Simulation summary

Crystal; Case; Functional; Remark; Highest local vibrational mode frequency of the defect (harmonic, frozen host) [cm⁻¹]; q_Bader of that Cl [e]
low-density amorphous InGaZnO4 (5.24 g/cm³) with one O atom replaced by Cl; charge -1, as a chloride ion, with two electrons trapped near it, with Cl bonded to Zn at 2.48 Å, In at 2.56 Å, Zn at 2.71 Å; r²SCAN; "a learned potential made the glass; in a larger cell the conduction band may take its electrons"; 237; -0.69